crystal; system; functional; remark; result
H2 adsorbed on fluorinated monoclinic HfO2(001), with 7.6 bridging F per nm²; coverage 0.95 per nm², intact; HSE06-D3//r2SCAN+rVV10; "not checked against measurements; one of several forms of this termination; the surface is metastable, as it has a lower form"; adsorption energy E_ads (negative = exothermic) -0.21 eV
Ru–Tl pair (neutral atoms, isolated); lowest-energy electronic solution found, vs. two non-interacting atoms; scalar-relativistic MP2; not checked against measurements; "interaction energy ΔE_int at 0.7 Å 1285.1 eV; interaction energy ΔE_int at 0.8 Å 756.7 eV; interaction energy ΔE_int at 0.9 Å 458.7 eV; interaction energy ΔE_int at 1 Å 287.8 eV"